{"formula": "GaP", "sg": "No. 216", "case": "substitutional Ge on the Ga site at the (111) intrinsic stacking fault, charge +1", "xc": "PBEsol on rescaled r²SCAN geometries (VASP)", "remark": "not checked against measurements; uncertain by about 0.005 eV from the potential step across the fault", "dopant segregation energy at the site closest to the fault plane, taken from the side of the polar fault with the lower dopant energy, negative values meaning segregation is favored [eV]": 0.000, "minimum segregation energy over sites near the planar fault, for the side of the polar fault on which the defect has the lower energy, negative if bound to the fault [eV]": -0.003}
{"formula": "GaN", "sg": "No. 186", "case": "substitutional Sb solute on the N site at the (0001) deformation fault (I2), charge 0", "xc": "r²SCAN", "remark": "not checked against measurements", "E_seg at the site nearest the fault plane, negative for binding [eV]": -0.138, "change in fault energy per 1% of sites, estimated for a dilute random solid solution [mJ/m²]": -3.0}
{"formula": "InP", "sg": "F-43m", "case": "interstitial Li at the antiphase boundary on (110), after sliding sideways from the ideal structure, charge +1", "xc": "r²SCAN", "remark": "not checked against measurements; the reference site may not be converged", "segregation energy for the most stable site in the planar fault, with negative values meaning binding [eV]": 0.262, "segregation energy at the lowest-energy site near the fault (negative = bound) [eV]": 0.000}
{"formula": "Ru", "sg": "No. 225", "case": "F interstitial at the (111) coherent twin boundary", "xc": "RPBE on r²SCAN geometries", "remark": "not checked against measurements", "segregation energy for the most stable site in the planar fault, with negative values meaning binding [eV]": 0.022, "segregation energy at the lowest-energy site near the fault (negative = bound) [eV]": -0.037}
{"formula": "Ag", "sg": "No. 225", "case": "S_Ag at the unstable stacking fault along the 1/6[112̄] slip path on (111)", "xc": "RPBE on r²SCAN geometries", "remark": "not checked against measurements", "E_seg at the site nearest the fault plane, negative for binding [eV]": -0.067}
{"formula": "ZnSe", "sg": "No. 216", "case": "Cu interstitial at the (111) coherent twin boundary, a rotation twin, charge +1", "xc": "r²SCAN", "remark": "not checked against measurements", "minimum segregation energy over sites in the planar fault, for the side of the polar fault on which the defect has the lower energy, negative if bound to the fault [eV]": -0.001, "minimum segregation energy over sites near the planar fault, for the side of the polar fault on which the defect has the lower energy, negative if bound to the fault [eV]": -0.004}
{"formula": "one Br atom filling a single Zr vacancy 4.3 Å beneath the Si-terminated (021) facet of ZrSi₂", "case": "axes c < a < b, Br relaxes off the site", "xc": "RPBE on rescaled rev-vdW-DF2 geometries", "remark": "the same calculation in rev-vdW-DF2 missed its lab check on pure metals; metastable, as a structure with a displaced host atom lies lower; reference state: a host atom moved far off its site", "energy of segregation from the corresponding site 4.6 Å deep to this site (negative if favorable) [eV]": 0.74}
{"formula": "SiC", "sg": "No. 216", "case": "interstitial copper atom at an extrinsic-type stacking fault lying in the (111) plane, charge +1", "xc": "r²SCAN", "remark": "not checked against measurements", "ΔE_seg (most stable site in or adjacent to the polar fault vs. the side where the guest is lower in energy, < 0 if bound) [eV]": 0.143}